At the r²SCAN+U level, triclinic Mn2WO5 (P-1, triclinic) shows a FM stabilisation energy against the most favourable competing order of -14 meV per magnetic atom.
At the r²SCAN+rVV10 level, rhombohedral V3Tc3MnRu (R-3m, rhombohedral) shows a FM stabilisation energy against the most favourable competing order of 148 meV per magnetic atom.
According to DFT-r2SCAN, VPdAu (Pmmn) has a FM stabilisation energy against the most favourable competing order of -171 meV per magnetic atom.
At the DFT-r2SCAN level, tetragonal FeCoIr2 (P4mm, tetragonal) shows a FM stabilisation energy against the most favourable competing order of -44 meV per magnetic atom.
According to r²SCAN+U, tetragonal sodium manganese dioxide (I4_1/amd, tetragonal) has a FM stabilisation energy against the most favourable competing order of -45 meV per magnetic atom.
At the r²SCAN+rVV10 level, trigonal Cu2Mo2Te5 (P-3m1, trigonal) (remark: the magnetic order is undecided) shows a FM stabilisation energy against the most favourable competing order of 0.0 meV per magnetic atom.
At the DFT-r2SCAN level, monoclinic Gd2IrO5 (C2/m, monoclinic) shows a FM stabilisation energy against the most favourable competing order of -4 meV per magnetic atom.
According to r²SCAN+U+rVV10, triclinic Ni3SnO5 (P-1, triclinic) has a FM stabilisation energy against the most favourable competing order of -93 meV per magnetic atom.
At the DFT-r2SCAN level, TlCuFe2Se2S2 (I-4m2) shows a FM stabilisation energy against the most favourable competing order of -418 meV per magnetic atom.
According to DFT-r2SCAN, monoclinic Li6Ir2O7 (C2/m, monoclinic) has a FM stabilisation energy against the most favourable competing order of -165 meV per magnetic atom.
At the DFT-r2SCAN level, triclinic BaAlO2(O2) (P1, triclinic) shows a FM stabilisation energy against the most favourable competing order of -7 meV per magnetic atom.
According to r²SCAN+U, cubic Cu3TcO4 (P-43m, cubic) has a FM stabilisation energy against the most favourable competing order of -17 meV per magnetic atom.
According to r²SCAN+U, orthorhombic NaFe4In2SbO12 (Pmma, orthorhombic) has a FM stabilisation energy against the most favourable competing order of -204 meV per magnetic atom.
According to r²SCAN+rVV10, triclinic K3Mn5Al2TiO16 (P1, triclinic) (remark: the magnetic order is undecided) has a FM stabilisation energy against the most favourable competing order of -21 meV per magnetic atom.
At the DFT-r2SCAN level, tetragonal Sr3Lu2Fe2Nb2As2N6S (I4/mmm, tetragonal) shows a FM stabilisation energy against the most favourable competing order of -337 meV per magnetic atom.
According to DFT-r2SCAN, tetragonal FeCoCu2Be3 (I4mm, tetragonal) (remark: the magnetic order is undecided) has a FM stabilisation energy against the most favourable competing order of -2 meV per magnetic atom.